We ran GGA-PBEsol on the (11-20) surface plane of Hf2GeN (space group P63/mmc, #194) (6.4 Å thick film) and found that its work function is 3.9 eV. When the (100) surface of Hf2PdGe2 (space group P4/mbm) (6.5 Å film) is calculated with GGA-PBEsol, the work function is 3.8 eV. We ran HSE on the (010) surface of ScTiN (space group Pnma) (9.4 Å film) and found that its work function is 3.0 eV. When a 2D sheet of Ta2CrS6 (space group C2/m, #12) (thickness of 2 layers) is calculated with rVV10, the work function is 5.4 eV. We ran GGA-PBEsol on the (001) surface plane of Fe6AlSi5 (space group Immm, #71) (17.5 Å thick film) and found that its work function is 5.0 eV. We ran HISS on the (101) surface plane of La4YSn3 (space group I4/mcm, #140) (8.3 Å thick film) and found that its work function is 3.2 eV. We ran HSE on the (100) surface plane of Co2PtNi8 (space group C2/m, #12) (6.1 Å thick film) (remark: doubtful: the cells may be in different spin or electronic states, so their differences needn't come from the stated change) and found that its work function is 3.9 eV. We ran r²SCAN on the (101) surface plane of Ti4RuPd (space group P4/mmm, #123) (11.7 Å thick film) and found that its work function is 3.3 eV. When the (100) surface plane of Pd4Au3Al (space group I4/mmm, #139) (10.2 Å thick film) is calculated with BEEF-vdW, the work function is 5.2 eV. We ran r²SCAN on the (110) surface plane of V2FeGa (space group Ama2, #40) (7.5 Å thick film) and found that its work function is 4.4 eV. When the (110) surface plane of MgLaAgIn (space group F-43m, #216) (5.1 Å thick film) is calculated with optB86b-vdW, the work function is 3.5 eV. We ran r²SCAN on a (11-20) film of Ru2Co2NiAl5 (about 8 Å thick (on the ordered crystal's own axes), with Si for the outermost Al) (remark: doubtful) and found that its work function is 5.0 eV. We ran r²SCAN on the (010) surface plane of TaPd2 (space group Immm, #71) (3.8 Å thick film) and found that its work function is 5.1 eV. When the (110) surface of Sc3AgIn2 (space group P4/mmm) (4.7 Å film) is calculated with GGA-PBEsol, the work function is 3.7 eV. We ran GGA-PBEsol on the (001) surface of GdScSb (space group P4/nmm) (8.2 Å film) and found that its work function is 2.5 eV. We ran HSE on the (001) surface plane of Fe2PdNi6 (space group C2/m, #12) (14.3 Å thick film) and found that its work function is 4.1 eV. We ran TASK on a (11-20) film of YCuP (about 8 Å thick (on the ordered crystal's own axes)) and found that its work function is 3.6 eV. When the (111) surface plane of L12 titanium trialuminide (space group Pm-3m, #221) (9.1 Å thick film) is calculated with MS-PBEl, the work function is 4.2 eV. We ran r²SCAN on the (110) surface plane of Gd2AgZn (space group P4/mmm, #123) (7.6 Å thick film) and found that its work function is 3.4 eV. When the (110) surface plane of MgTi4Rh5 (space group P4/mmm, #123) (4.4 Å thick film) is calculated with r²SCAN, the work function is 4.2 eV. We ran r2SCAN+D3(BJ)-ATM on the (101) surface of Y2ScCu3 (space group P4/mmm) (12.7 Å film) and found that its work function is 3.3 eV. When the (110) surface plane of Hf2RhAu3 (space group P4mm, #99) (4.9 Å thick film) is calculated with GGA-PBEsol, the work function is 4.5 eV. We ran GGA-PBEsol on the (010) surface of CaPtSi (space group Pnma) (6.5 Å film) and found that its work function is 3.4 eV. We ran HSE on the (100) surface of FeRhNi2 (space group I4/mmm) (5.3 Å film) and found that its work function is 4.4 eV.